Simulation summary

Within DFT (r2SCAN), B1 Cl1 Cs2 F4 in I4/mcm, #140 is found to have an energy above competing phases of 47 meV/atom.

Mn1 N2 Sb4 Th3 in P4/nmm, #129 was studied in DFT (r2SCAN), where its energy above competing phases equals 7 meV/atom.

Within r2SCAN+rVV10, Ca3 Li2 Sb4 in P2<sub>1</sub>/c, #14 is found to have an energy above competing phases of 64 meV/atom.

Within DFT (r2SCAN), RhPdAs in Pnma is found to have an energy above competing phases of -33 meV/atom and a states at Fermi level of 0.19 per eV per atom.

Within DFT (r2SCAN), Ac1 Ag1 As2 in P4/nmm, #129 is found to have an energy above competing phases of 31 meV/atom and a states at Fermi level of 0.22 per eV per atom.

Within DFT (r2SCAN), V2O2(OH)3 in Cm is found to have an energy above competing phases of 5 meV/atom.

CoAlO3 in R3c was studied in DFT (r2SCAN), where its energy above competing phases equals 12 meV/atom.

Within r2SCAN+rVV10, Bi2 K2 Pt1 in Cmcm, #63 is found to have an energy above competing phases of -3 meV/atom.

RbBr5 in P4bm was studied in r2SCAN+rVV10, where its energy above competing phases equals 15 meV/atom.

Within DFT (r2SCAN), CdClF in Imma is found to have an energy above competing phases of 46 meV/atom.

Within r2SCAN+U+rVV10, Fe<sub>3</sub>(H<sub>2</sub>PO<sub>4</sub>)(PO<sub>4</sub>)(OH)<sub>5</sub>·H<sub>2</sub>O in Cm, #8 is found to have an energy above competing phases of 41 meV/atom.

MgMn3Te4 in I-42m was studied in r2SCAN+rVV10, where its energy above competing phases equals 52 meV/atom.

O1 V2 Zn4 in P-3m1, #164 was studied in DFT (r2SCAN), where its energy above competing phases equals 55 meV/atom.

Within r2SCAN+rVV10, LuOBr in R-3m is found to have an energy above competing phases of -83 meV/atom.

ScIrSi in P-62m was studied in DFT (r2SCAN), where its energy above competing phases equals 50 meV/atom and its states at Fermi level equals 0.26 per eV per atom.

Within r2SCAN+rVV10, NaLi2Zn3P3 in R3m is found to have an energy above competing phases of 60 meV/atom and a cohesive energy of 2.78 eV/atom.

V5F12 in P-1 was studied in r2SCAN+rVV10, where its energy above competing phases equals 17 meV/atom and its states at Fermi level equals 0.47 per eV per atom.

Within DFT (r2SCAN), Li2 Mn1 Se1 Te1 in I2<sub>1</sub>2<sub>1</sub>2<sub>1</sub>, #24 is found to have an energy above competing phases of 35 meV/atom.

Within DFT (PBE), Ni1 Sn1 in P6<sub>3</sub>/mmc, #194 is found to have an energy above competing phases of -14 meV/atom.

Ir1 Li1 Sn1 Zr1 in F-43m, #216 was studied in DFT (r2SCAN), where its energy above competing phases equals -128 meV/atom.

KTaCl6 in C2/m was studied in r2SCAN+rVV10, where its energy above competing phases equals 12 meV/atom.

Ca1 H1 N1 Zn1 in P3m1, #156 was studied in DFT (r2SCAN), where its energy above competing phases equals 129 meV/atom.

Cr2 F12 K4 Sc1 in Fdd2, #43 was studied in r2SCAN+U, where its energy above competing phases equals 38 meV/atom.

Within DFT (r2SCAN), O5 V2 in Cc, #9 is found to have an energy above competing phases of -50 meV/atom.

I15 La5 S8 in Cm, #8 was studied in DFT (r2SCAN), where its energy above competing phases equals 17 meV/atom.

Within r2SCAN+rVV10, C2 La2 N4 O1 in C2/c, #15 is found to have an energy above competing phases of -18 meV/atom and a cohesive energy of 6.62 eV/atom.

Within DFT (r2SCAN), Au1 Ca1 Pb1 in F-43m, #216 is found to have an energy above competing phases of 16 meV/atom and a states at Fermi level of 0.67 per eV per atom.

Co3 Li1 Rh4 in P4/mmm, #123 was studied in DFT (r2SCAN), where its energy above competing phases equals 28 meV/atom, its cohesive energy equals 4.73 eV/atom and its states at Fermi level equals 0.57 per eV per atom.

Within r2SCAN+rVV10, Mg2 Na2 O1 S2 in I4/mmm, #139 is found to have an energy above competing phases of 37 meV/atom.

Li2 Mg3 Te4 in P-43m, #215 was studied in HSEsol, where its energy above competing phases equals 19 meV/atom.

B2 Ru2 Ti7 in Cmmm, #65 was studied in DFT (r2SCAN), where its energy above competing phases equals 33 meV/atom.

Within HSEsol, BiTh3Se4Cl in Amm2 is found to have an energy above competing phases of 43 meV/atom.